Computed values

ordered Hf0.5Zr0.5O2 (Pc, no. 7), Mg–H complex (Mg_Hf–H_i), ordered phase of the alloy, minimum-energy defect configuration at each q
functional: r2SCAN
remark: not checked against measurements
relaxation volume for q = -1, EF at the VBM: 1.9 Å3
trace of the relaxation volume tensor for q = -1, EF at the CBM: -0.2 Å3
sensitivity of the defect formation energy to biaxial tensile strain in the (001) plane, charge state -1, electron chemical potential at the VBM: -2 meV/%
rate of change of formation energy with axial tensile strain, stress applied along [100] only, charge -1, electron chemical potential at the valence band maximum: 16 meV/%

HfRuP (P-62m)
functional: RPBE
remark: not checked against measurements; the lattice has imaginary phonons at 295 K in one or more functionals
squared Drude plasma frequency (ħω_p)² along a: 3.64 eV²
c-axis Drude plasma energy squared: 18.9 eV²

Sr-doped polar orthorhombic Hf0.25Zr0.75O2 (Pca2₁) with Sr on 3.12% of cation sites and charge-compensating vacancies on 1.56% of O sites, 0 GPa, Zr24Hf7SrO63 quasirandom supercell, single configuration, single domain, 1-axis on the long axis, 3-axis on the polarization vector as defined from cubic fluorite
functional: r²SCAN+rVV10
remark: not checked against measurements
piezoelectric coefficient d33: -2.6 pm/V
piezoelectric coefficient d31: -1.9 pm/V
piezoelectric coefficient d32: -3.5 pm/V
piezoelectric coefficient d15: -2.9 pm/V
piezoelectric coefficient d24: 7.3 pm/V
film piezoelectric modulus d33,f under substrate clamping, along c: -4.31 pm/V

amorphous InGaZnO4, O atom (bonded to 2 In and 1 Ga; 4.00 Å from the defect) at an O vacancy (charge +2; the missing O was bonded to 2 In and 1 Zn; nearest metals In at 2.2 Å, Ga at 2.4 Å, Zn at 2.7 Å, Ga at 3.0 Å and In at 3.0 Å)
functional: LAK on r²SCAN geometries
remark: such values missed their lab check; a learned potential made the glass
¹⁷O quadrupolar coupling constant C_Q: 4.90 MHz

an isolated pair of neutral Ca and Rb atoms, lowest electronic state found
functional: scalar-relativistic r²SCAN
energy difference ΔE between the second-lowest and lowest electronic configurations found at a separation of 3 Å: 0.27 eV
energy difference ΔE between the second-lowest and lowest electronic configurations found at a separation of 3.25 Å: 0.05 eV
energy difference ΔE between the second-lowest and lowest electronic configurations found at a separation of 3.5 Å: 0.16 eV
energy difference ΔE between the second-lowest and lowest electronic configurations found at a separation of 3.75 Å: 0.32 eV

monoclinic ZrO2, Cd incorporated on the Zr sublattice (Cd_Zr), lowest-energy configuration for each charge state
functional: HSE06
remark: not checked against measurements
formation enthalpy change ΔHf of the defect (q = -2, EF = E_VBM) at -1.5% hydrostatic volumetric strain: 149 meV
formation enthalpy change ΔHf of the defect (q = -2, EF = E_VBM) at +1.5% hydrostatic volumetric strain: -129 meV
formation energy at -2% (001) biaxial strain relative to the unstrained crystal, charge state -2, Fermi level at the valence band maximum: 455 meV
formation energy at +2% (001) biaxial strain relative to the unstrained crystal, charge state -2, Fermi level at the valence band maximum: -368 meV
strain-induced shift in formation energy for charge state q = -2 with EF at the valence band maximum, uniaxial stress along [100], ε = -1%: 105 meV
strain-induced shift in formation energy for charge state q = -2 with EF at the valence band maximum, uniaxial stress along [100], ε = +1%: -108 meV

gaseous Mo(NtBu)2(OH), name: bis(tert-butylimido)(hydroxo)molybdenum
functional: ωB97M-V without VV10//ωB97X-D3(BJ)
molecular dipole moment: 1.48 D

H2O adsorbed on bare Ge(100), with buckled dimers (p(2×2)), coverage 0.78 per nm², intact
functional: r²SCAN+rVV10
remark: this method missed its lab check
adsorption energy (negative if bound): -0.65 eV

[SbF4(H2O)]⁻(aq), distorted square pyramidal, S = 0
functional: B3LYP-D4/C-PCM with no outer waters
shortest Sb–F bond distance: 1.998 Å
longest Sb–F bond: 2.118 Å
distance between antimony and the coordinated water oxygen: 2.751 Å

4H-SiC, N–N complex (N_i–N_i), 4H polytype, charge 0, on the C site with 4 Si at 1.89 Å, atom: Si with 2 N at 1.65 to 1.70 Å and 2 C at 1.79 to 1.82 Å, 1.7 Å from the defect
functional: r2SCAN
Si Bader charge q (ground state): 2.92 e
shift in the QTAIM atomic charge of Si from its value in the defect-free crystal: 0.19 e

ilmenite-structured AgTaO3, fully relaxed, space group P-1
functional: r²SCAN+rVV10
remark: not checked against measurements; the ilmenite-type cell's phonons weren't tested
average distance from Ag to its bonded neighbors: 2.464 Å
ECoN(Ag): 5.7
average distance from Ta to its bonded neighbors: 1.982 Å
ECoN(Ta): 5.7

c-In2O3, Ta incorporated on the In sublattice (Ta_In), Wyckoff 24d, CN = 6 (O), d_avg = 2.19 Å
functional: HSE06
remark: a further charge may be stable
maximum stable charge state, q_max: 2 e
lower limit of the stable charge states: 0.00 e